DFT results

GGA-PBEsol predicts that the lanthanum rhodium germanide LaRhGe3 (I4mm) has a bulk elastic modulus of 109 GPa.
r²SCAN predicts that the scandium zirconium antimonide ScZr3Sb2 (P4mm) has a formation energy from the elements of -0.78 eV atom⁻¹.